formula; symmetry; system; theory; remark; result
BaBi2F12; P-1; electrons; HSE06 + SOC; -; "thermopower at 300 K for a doping level of 1e+18 cm⁻³ -484 uV/K; thermopower at 300 K for a doping level of 1e+19 cm⁻³ -288 uV/K; thermopower at 300 K for a doping level of 1e+20 cm⁻³ -117 uV/K; thermopower at 300 K for a doping level of 1e+21 cm⁻³ -24 uV/K"
orthorhombic CsFe2S3; Cmcm, No. 63; -; r²SCAN+rVV10; -; "average frequency weighted by the Cs partial VDOS 59 cm-1; average frequency weighted by the Fe partial VDOS 213 cm-1; average frequency weighted by the S partial VDOS 238 cm-1"
orthorhombic Mg2InVN4; Pmn21, No. 31; -; DFT-HSE06; -; "electronic part of the relative permittivity (ε_el) 5.50; RI 2.34; n_max − n_min 0.247; reflectivity below the band gap 0.162; electronic polarizability volume 14.7 Å³ per formula unit"
tetragonal LaMoO4; I41/a, No. 88; -; r²SCAN+U; without LO-TO splitting; highest optical phonon frequency at Γ 814 cm-1